First-principles data

a-SiO2 (4.1 OH/nm²), band of the antisymmetric deformation of CH3 bonded to Si (4 modes per cell) at the reacting site after the step O-H* + SiMe3(NEt2) → O-SiMe2(NEt2)* + CH4, slab model with a cell area of 1.5 nm²; rev-vdW-DF2 (remark: not checked against measurements; one small patch, and a learned potential made the glass; the product may have lower forms); infrared intensity (per cell, field normal to the surface) 6.5 km/mol
4H-SiC (space group P63mc), interstitial Mo, 4H polytype, charge +1, spin 1/2, about C3v symmetry, nucleus: Mo with 6 Si at 2.19 to 2.57 Å and 6 C at 2.19 to 2.31 Å, part of the defect and with the most spin; hybrid DFT (HSE06) (remark: transition-metal guests' couplings missed their lab check; the orbital term is left out, and may be large); principal ⁹⁵Mo hyperfine value (smallest in size) 21.1 MHz; principal ⁹⁵Mo hyperfine value (middle in size) 78.7 MHz; principal ⁹⁵Mo hyperfine value (largest in size) 78.7 MHz; core-polarization part of the isotropic ⁹⁵Mo hyperfine coupling 10.9 MHz
amorphous InGaZnO4 (cooled at 3 K/ps), Ga atom (bonded to 4 O; 3.23 Å from the defect) at interstitial H (charge -1; as H on metal; nearest metals In at 1.8 Å, Zn at 2.5 Å, Ga at 2.9 Å, In at 3.1 Å and Ga at 3.1 Å); DFT (r2SCAN) (remark: such values missed their lab check; a learned potential made the glass; usually not the lowest form at this charge; includes a lasting rearrangement of the glass); quadrupole coupling C_Q of ⁷¹Ga -13.2 MHz; field-gradient asymmetry η 0.33
AlHI2 adsorbate on Ni2Al3(10-11), Al-terminated; RPBE//rev-vdW-DF2 (remark: the same calculation in rev-vdW-DF2 missed its lab check on binding energies); harmonic free energy of adsorption at 10 Pa (200 °C) -0.54 eV; harmonic free energy of adsorption at 10 Pa (300 °C) -0.28 eV; harmonic free energy of adsorption at 10 Pa (400 °C) -0.01 eV
wurtzite ZnO (space group P63mc), Mn on Zn's site, neutral, 5 unpaired electrons, 1e20 defects/cm³, averaged over directions; r2SCAN + T-matrix and Boltzmann transport (remark: this method missed its lab check; leaves out scattering by the defect's spin or reorientation); reduction of the lattice thermal conductivity at 300 K 4.9 %; added thermal resistivity at 300 K 1.1 m K/kW
Mo(PF3)6 adsorbed on Mo(110) precovered with 4.6 H per nm², 1.75 nm² cell; r2SCAN+rVV10//rev-vdW-DF2 (remark: the same calculation in rev-vdW-DF2 missed its lab check on clean surfaces; a ligand is bound by another atom than usual); adsorption energy (negative if bound) -1.02 eV
cation-codoped polar orthorhombic ZrO2 containing Si (3.12% of cation sites) and Ti (3.12% of cation sites), cell relaxed to zero stress, single Zr30SiTiO64 SQS, all units switched together through Pbcm, oxygen penetrating the cation planes; HSE06 on r2SCAN+rVV10 geometries (remark: the polar phase is strongly distorted); theoretical band gap (at the transition state) 4.81 eV
zinc- and silicon-codoped wurtzite Al0.67Sc0.33N, with 8.33% and 8.33% of cation sites occupied, respectively, cell relaxed to zero stress, single Al24Sc16Si4Zn4N48 SQS, all units switched together via the layered hexagonal phase; r2SCAN+rVV10; mean travel of the anions relative to the cations 1.071 Å; effective charge of an anion over its travel -3.02 e
amorphous In-Zn-O with In:Zn = 5:1, O atom (bonded to 3 In; 2.95 Å from the defect) at interstitial H (charge -1; as H on metal; nearest metals In at 1.9 Å, In at 2.0 Å, In at 2.9 Å, In at 3.1 Å and In at 3.3 Å); LAK on r2SCAN geometries (remark: such values missed their lab check; a learned potential made the glass; usually not the lowest form at this charge; includes a lasting rearrangement of the glass); quadrupole coupling C_Q of ¹⁷O 3.03 MHz
initially bare InP(110), after adsorbing 10.9 I per nm², reaction 1/2 I2(g) → I(surface), 1.47 nm² cell; rev-vdW-DF2//r2SCAN+rVV10 (remark: r2SCAN+rVV10 missed its lab check on metals; a rebuilt layer, which a real surface needn't reach); mean reaction energy (from zero up to this coverage) -0.96 eV; mean reaction energy (from 8.2 per nm² up to this coverage) -0.52 eV
clean MgO(100), surface Mg atom (bonded to H and 5 O; level with the adsorbate-free surface's top heavy atom; one of 2 alike) beside intact adsorbed SiH3(NMe2), at a coverage of 0.71/nm²; r2SCAN ΔSCF on r2SCAN+rVV10 geometries (remark: its lab check passed, but had no case like this; its calibration, in a metal, may not carry over); core-level Mg 2p3/2 binding energy (from the vacuum level of the adsorbate-free surface, calibrated to one measured line) 53.68 eV
cation-codoped polar orthorhombic HfO2 containing Ba (3.12% of cation sites) and W (3.12% of cation sites), cell relaxed to zero stress, single Hf30BaWO64 SQS, all units switched together through Pbcm, oxygen penetrating the cation planes; DFT-LDA (remark: not checked against measurements); switching barrier 146.5 meV per formula unit; energy of the reversed state relative to the start, with the dopants left in place 0.0 meV per formula unit; spontaneous polarization (half the charge switched along c) 67.1 μC/cm²
Si, substitutional O, spin-polarized, total moment 0 μB at charge state 0 and 1 μB at charge state -1; DFT (r2SCAN) (remark: it has rearranged away from the named sites; such barriers missed their lab check, and real ones can be far lower); Marcus capture barrier (electron capture at charge 0) 0.00 eV; Marcus capture barrier (hole capture at charge -1) 0.60 eV
gaseous MoF4, name: molybdenum tetrafluoride; binary-encounter-Bethe (BEB) theory on G0W0 levels//ωB97X-D3(BJ) (remark: not checked against measurements); total electron-impact ionization cross section at 12 eV 0.129 Å²; total electron-impact ionization cross section at 15 eV 0.332 Å²; total electron-impact ionization cross section at 20 eV 1.68 Å²; total electron-impact ionization cross section at 30 eV 4.41 Å²; total electron-impact ionization cross section at 50 eV 7.24 Å²; total electron-impact ionization cross section at 70 eV 8.50 Å²
amorphous indium gallium zinc oxide with an atomic ratio of In:Ga:Zn = 10:1:1, In atom (with a share of the trapped electrons; neighbours O at 2.14, 2.17, 2.19 and 2.32 Å; nearest metal Ga at 2.75 Å; 1.62 Å from the defect) at an O vacancy (charge 0; the missing O was bonded to 2 In and 1 Ga; nearest metals Ga at 1.5 Å, In at 1.6 Å, In at 2.3 Å, In at 3.2 Å and In at 3.5 Å); r2SCAN ΔSCF (remark: not checked against measurements; a learned potential made the glass); core-level In 3d binding-energy shift (relative to its element's mean in the defect-free film) 0.08 eV
non-crystalline Si3N4 with NH2 and NH, rearranged, then with added HF at an areal density of 6.9 nm⁻², recoil ejection of SiF2 from the surface, one run with SiF2 recoiling as a unit at an initial 14.59 eV along the outward normal, bound to the surface by 2 Si–N bonds, its Si starting 3.41 Å below the uppermost atom, 1.16 nm² supercell at 0 K; r2SCAN molecular dynamics (remark: a learned potential made the glass); gain in potential energy (at 8.26 fs) 2.13 eV; gain in potential energy (at 17.06 fs) 4.93 eV; gain in potential energy (at 29.06 fs) 8.03 eV; gain in potential energy (at 47.06 fs) 11.62 eV; gain in potential energy (at 79.44 fs) 9.62 eV; gain in potential energy (at 120.56 fs) 11.15 eV
amorphous indium gallium zinc oxide with an atomic ratio of In:Ga:Zn = 2:1:1, O atom (bonded to 1 In, 1 Ga and 1 Zn; 2.87 Å from the defect) at interstitial H (charge +1; as a hydroxyl; nearest metals Zn at 2.5 Å, In at 2.6 Å, Zn at 2.7 Å, Ga at 2.9 Å and Zn at 2.9 Å); HSE06 on r2SCAN geometries (remark: such values missed their lab check; a learned potential made the glass; includes a lasting rearrangement of the glass); quadrupole coupling C_Q of ¹⁷O 4.47 MHz
Ag in place of one Ni atom 3.4 Å below the ferromagnetic Ni(100) surface; BEEF-vdW on rescaled rev-vdW-DF2 geometries (remark: the same calculation in rev-vdW-DF2 missed its lab check on pure metals); substitution energy (Ag taken from solid Ag, Ni returned to ferromagnetic solid Ni) 1.17 eV; segregation energy (from the like site 5.2 Å deep, negative if this site is favored) 0.00 eV
hydroxylated anatase TiO2(001) surface (4.7 terminal OH/nm²), C atom (bonded to H and 2 N) of intact adsorbed imidazole, at a coverage of 0.78/nm²; r2SCAN ΔSCF on r2SCAN+rVV10 geometries (remark: not checked against measurements; the real surface's full reconstruction is left out); core-level C 1s binding-energy shift (relative to C bonded to H and 2 N in gaseous imidazole) 0.29 eV; initial-state part of the C 1s shift (relative to C bonded to H and 2 N in gaseous imidazole) 1.71 eV; final-state (screening) part of the C 1s shift (relative to C bonded to H and 2 N in gaseous imidazole) -1.42 eV
an O vacancy near the interface of orthorhombic HfO2(100) on amorphous Al2O3, 5.1 Å into the amorphous Al2O3 from interface 2, at a site bonded to 3 Al; hybrid DFT (HSE06) (remark: one site in one model; a lower structure may be missing; this method missed its lab check); effective correlation energy U (charge +1) -0.17 eV
reaction PtO(Cp)* → PtO* + (Cp)* on Pt(111); rev-vdW-DF2; Pt-C distance in the transition state (breaking bond) 2.61 Å; magnitude of the transition state's imaginary frequency (rigid slab) 123 cm-1; net Bader charge on the adsorbate in the transition state -0.21 e; zero-point correction to the forward barrier -0.03 eV
interstitial H near the interface of nitrided SiO2 on Si(110), within amorphous SiO2, 5.1 Å off interface 2, attached to 1 O in charge state q = +1, to 1 Si in charge state q = -1; hybrid DFT (HSE06) (remark: one site in one model; one charge is only metastable; its depth differs with its charge; this method missed its lab check; includes rebonding); mass-weighted displacement ΔQ between the charge states (0/-1) 6.7 amu^½ Å
Mg3CdTe4 (space group P-43m), Cu interstitial, alloy with an ordered atomic arrangement; DD-RSH-CAM (remark: a lower state may be missing; spin-orbit coupling matters here, and is left out; less sure for a partly filled d or f shell; this method missed its lab check); transition level above valence band (+1/-1) 3.00 eV; transition level below conduction band (+1/-1) 0.35 eV
amorphous Ga-Zn-O with Ga:Zn = 1:2, O atom (bonded to 1 Ga and 2 Zn; 3.34 Å from the defect) at an O vacancy (charge 0; the missing O was bonded to 1 Ga and 2 Zn; nearest metals Zn at 1.3 Å, Ga at 1.6 Å, Zn at 1.7 Å, Zn at 3.4 Å and Ga at 3.5 Å); LAK on r2SCAN geometries (remark: such values missed their lab check; a learned potential made the glass); quadrupole coupling C_Q of ¹⁷O 4.89 MHz
a free-standing (010) film of 6 cation layers cut from polar orthorhombic (Pca21) HfO2, polar axis c, 2×1 cell, bare, doped with 2 La for Hf and 1 O vacancy per 53 Å² cell, dopants in the second cation layer at the face with the higher vacuum level before doping; LDA on r2SCAN+rVV10 geometries (remark: not checked against measurements); solution energy (taking up hexagonal La2O3 and giving off monoclinic HfO2) -0.536 eV per La; change on doping in the vacuum-level step (face with the higher vacuum level before doping minus face with the lower vacuum level before doping) -0.41 eV
hydroxylated β-Ga2O3(010), with 5.8 terminal OH and 5.8 bridging OH per nm², reaction O-H* + SnBr4 → O-SnBr3* + HBr (first ligand exchange), 1.37 nm² cell; ωB97M-V//r2SCAN+rVV10 (remark: r2SCAN+rVV10 missed its lab check on barriers; a higher saddle may lie on the way; a lower path may exist; the path ends above the lowest product, and the step's own rise may be far lower); overall barrier (largest rise from any state to a later one, desorption included) 1.65 eV
interstitial H near the interface of Al2O3 on In0.5Ga0.5As(110), 8.0 Å into the In0.5Ga0.5As from interface 2, the lower (110) face of In0.5Ga0.5As against Al2O3, bonded to 1 As at charge +1, bonded to 1 Ga at charge -1; DFT (r2SCAN) (remark: one site in one model; its depth differs with its charge; the same calculation in HSE06 missed its lab check); effective correlation energy U (charge 0) -0.73 eV
bromellite (BeO), B-on-Be substitution, spin-polarized, total moment 1 μB at charge state 0 and 0 μB at charge state -1; DD-r2SCAN (remark: one charge is never the lowest (negative U); such values missed their lab check); vertical emission energy if radiative (electron capture at charge 0) 0.97 eV; vertical photoionization energy (electron release from charge -1) 6.29 eV; vertical emission energy if radiative (hole capture at charge -1) 5.42 eV; vertical photoionization energy (hole release from charge 0) 10.74 eV
amorphous In-Ga-O with In:Ga = 1:1, Ga atom (bonded to 4 O; 2.51 Å from the defect) at an O vacancy (charge +2; the missing O was bonded to 3 In and 1 Ga; nearest metals In at 2.4 Å, In at 2.4 Å, Ga at 2.5 Å, In at 2.6 Å and Ga at 3.1 Å); HSE06 on r2SCAN geometries (remark: such values missed their lab check; a learned potential made the glass; includes a lasting rearrangement of the glass); quadrupole coupling C_Q of ⁷¹Ga -14.0 MHz
amorphous Ga-Zn oxide (Ga:Zn = 5:1), O atom (bonded to 2 Ga and 1 Zn; 2.78 Å from the defect) at an O vacancy with one H 2.2 Å away (charge -1; as H on metal; the missing O was bonded to 2 Ga and 1 Zn; the metals nearest to the vacant site are Ga at 1.4 Å, Ga at 1.6 Å, Zn at 2.4 Å, Ga at 2.7 Å and Zn at 3.1 Å); LAK on r2SCAN geometries (remark: such values missed their lab check; a learned potential made the glass; metals trap two of the electrons); quadrupole coupling C_Q of ¹⁷O 5.50 MHz
NiAl (space group Pm-3m), randomly distributed substitutional F on Ni sites, Ni-site fraction 24%, overall site fraction 11.8/100, no phonons, direction-averaged; LDA + Kubo-Greenwood on PBEsol geometries (remark: the lattice partly rebuilt itself on relaxing); residual resistivity 110 μΩ cm; residual resistivity per defect concentration 9.3 μΩ cm per % of sites
substitutional Hf replacing one N atom at a depth of 0.8 Å beneath the N-terminated ε-TaN(10-11) surface, Hf moves off-site on relaxation; rev-vdW-DF2 (remark: this method missed its lab check on pure metals); substitution energy (Hf taken from solid Hf, N returned to gaseous NH3 minus 3/2 H2) 2.18 eV